Mo(110) (clean surface), surface Mo atom (bonded to 10 Mo, and to 2 C and Mo of the adsorbate; 0.1 Å above the adsorbate-free surface's top heavy atom) beside intact adsorbed Mo(CO)6, coverage 0.89 per nm² by RPBE ΔSCF on r²SCAN+rVV10 geometries (remark: its lab check passed, but had no case like this; partly dissociated, with a bond stretched by over 18%) -> core-level Mo 3d5/2 binding energy (from the Fermi level, calibrated to one measured line) 227.91 eV, core-level Mo 3d5/2 binding-energy shift (relative to the substrate's own line) 0.02 eV